First-principles data

Fe₁₄CoPt (Pm-3m), neutral Co-on-Fe antisite defect (Co_Fe) (site 1 of 3), 32-atom cell, from the pure elements; r2SCAN+rVV10 (remark: doubtful: it includes the strain energy of another functional's geometry); energy of formation -0.46 eV
AgC₄NH₃I (P-1), neutral missing C atom (v_C) (site 4 of 4), 60-atom cell, from the pure elements; r2SCAN+D3(BJ); energy of formation 3.43 eV
CuGa₄Al (I4/mcm), neutral missing Cu atom (v_Cu), 24-atom cell, from the pure elements; DFT-PBEsol; energy of formation 0.59 eV
zinc-blende tin monocarbide (F-43m), neutral C-on-Sn antisite defect (C_Sn), 32-atom cell, C-rich; AM05 (remark: doubtful: it includes the strain energy of another functional's geometry); energy of formation 5.35 eV
CsMnBiCl₆ (P312), neutral native Cl interstitial (Clᵢ), 27-atom cell, from the pure elements; DFT (LDA) (remark: doubtful: it includes the strain energy of another functional's geometry); energy of formation -0.55 eV
CsLiMgS₂ (C2/m), neutral missing Mg atom (v_Mg), 30-atom cell, from the pure elements; DFT-PBEsol; energy of formation 5.66 eV
La5Al2Sn (I4/mcm), neutral La vacancy (14-fold site), 32-atom cell, from the pure elements; DFT-r2SCAN; energy of formation 1.85 eV
Fe₆Co (R-3m), neutral C interstitial (Cᵢ), 28-atom cell, Co-rich; DFT-PBEsol; energy of formation 0.87 eV
CrCo₄ (C2/m), neutral missing Co atom (v_Co), 30-atom cell, Co-rich; DFT-r2SCAN (remark: doubtful: the cells may be in different spin or electronic states, so their differences needn't come from the stated change); energy of formation 2.11 eV
Cd₆Se₅Te (Pmm2), neutral Te-on-Se antisite defect (Te_Se) (site 2 of 3), 24-atom cell, from the pure elements; SevenNet-0+D3(BJ) (machine-learned potential); energy of formation 0.49 eV
Rb₃K₂AuBi₂ (R-3m), neutral missing Au atom (v_Au), 32-atom cell, from the pure elements; TM (remark: doubtful: it includes the strain energy of another functional's geometry); energy of formation 1.01 eV
FeNiSb6 (C2/m), neutral Sb vacancy (site 4 of 4), 32-atom cell, from the pure elements; DFT-r2SCAN; energy of formation 2.80 eV
Au₃Cu₅Sn₈ (P-3m1), neutral missing Sn atom (v_Sn) (site 4 of 4), 48-atom cell, from the pure elements; DFT (LDA) (remark: doubtful: it includes the strain energy of another functional's geometry); energy of formation 2.09 eV
Rb₄K₂Fe₂O₅ (Cm), neutral missing O atom (v_O) (site 3 of 3), 26-atom cell, from the pure elements; DFT-r2SCAN (remark: doubtful); energy of formation 5.13 eV
Sr₂MgCu₃As₄ (P-4m2), neutral missing Cu atom (v_Cu) (5-fold site), 40-atom cell, from the pure elements; DFT-HSE06 (remark: doubtful: it includes the strain energy of another functional's geometry); energy of formation 0.67 eV
BaPbOsO₆ (P312), neutral Xe interstitial (Xeᵢ), 27-atom cell, from the pure elements; WC (remark: doubtful: it includes the strain energy of another functional's geometry); energy of formation 1.71 eV
Mg₃Zn₈Sn (P3m1), neutral missing Zn atom (v_Zn) (site 2 of 4), 36-atom cell, from the pure elements; DFT-r2SCAN; energy of formation 0.23 eV
CuSO₄ (cupric sulfate) (P-42c), neutral native O interstitial (Oᵢ), 24-atom cell, from the pure elements; DFT-PBEsol (remark: doubtful); energy of formation 0.84 eV
Nb2V5Mo5 (C2/m), neutral V-on-Nb antisite, 36-atom cell, from the pure elements; DFT-PBEsol; energy of formation -0.09 eV
K2SnHfSe4 (P2/m), neutral K vacancy (site 2 of 2), 32-atom cell, from the pure elements; SCAN (remark: doubtful: it includes the strain energy of another functional's geometry); energy of formation 1.88 eV
Ca₂Pt₂Ge (Fdd2), neutral Ge-on-Pt antisite defect (Ge_Pt), 30-atom cell, from the pure elements; DFT-HSE06 (remark: doubtful: it includes the strain energy of another functional's geometry); energy of formation 1.75 eV
La2Ni4AgP3 (P-4m2), neutral Ni vacancy (site 1 of 3), 30-atom cell, from the pure elements; WC (remark: doubtful: it includes the strain energy of another functional's geometry); energy of formation 0.98 eV
Ti₂Al (P-62m), neutral Ti-on-Al antisite defect (Ti_Al), 36-atom cell, Al-rich; SG4 (remark: doubtful: it includes the strain energy of another functional's geometry); energy of formation 0.92 eV
Ba₂SrUO₆ (R-3), neutral missing Ba atom (v_Ba), 30-atom cell, from the pure elements; DFT-r2SCAN (remark: doubtful: it includes the strain energy of another functional's geometry); energy of formation 8.98 eV
NiCuAl₄ (P-3m1), neutral missing Cu atom (v_Cu), 24-atom cell, from the pure elements; PET-OMat-S (machine-learned potential); energy of formation 1.06 eV
ZrTiCSe (P63mc), neutral Ti interstitial, 32-atom cell, from the pure elements; PET-MAD-S 1.6 (machine-learned potential); energy of formation 4.11 eV
V₂WSi₆ (C222), neutral W-on-vanadium antisite defect (W_V), 36-atom cell, from the pure elements; DFT-PBEsol; energy of formation 0.55 eV
TaNbW2Se8 (P3m1), neutral W vacancy (site 1 of 2), 36-atom cell, from the pure elements; r2SCAN+rVV10; energy of formation 5.02 eV
Ga₇P₃Sb₄ (Cm), neutral P-on-Ga antisite defect (P_Ga) (site 4 of 7), 42-atom cell, from the pure elements; PET-MAD-S 1.6 (machine-learned potential); energy of formation 1.96 eV
RbBeCl₃ (C2/m), neutral missing Cl atom (v_Cl) (4-fold site), 30-atom cell, from the pure elements; DFT-HSE06; energy of formation 4.59 eV
ZrV₄Mo (F-43m), neutral missing Mo atom (Va_Mo), 24-atom cell, from the pure elements; DFT (LDA) (remark: doubtful: it includes the strain energy of another functional's geometry); energy of formation 4.69 eV
Ti₃MoSi₄ (Cmc2₁), neutral Ti-on-Mo antisite defect (Ti_Mo), 32-atom cell, from the pure elements; DFT-PBEsol; energy of formation -1.12 eV